Calculated properties

Crystal  Space group  System  Method  Result
MgScGa  P31m  neutral Ga vacancy (next to 6 Mg and 3 Sc), 27-atom cell  HSE06  electronic DOS in a window of about ±0.4 eV centered on the Fermi energy 0.326 states/eV per atom
monoclinic GdBiO4 (gadolinium bismuth oxide)  P2_1/c, no. 14  (001) surface, film 7.7 angstroms in thickness  SevenNet-l3i5 (machine-learned potential)  specific surface energy 0.95 J/m^2